Q: What does DFT (r2SCAN) give for Pb2Ca6NH in No. 225?
A: The mean Bader basin volume (Ca) is 15.4 Å³, the mean Bader basin volume (Pb) is 57.5 Å³, the mean Bader basin volume (N) is 18.7 Å³ and the mean Bader basin volume (H) is 13.9 Å³.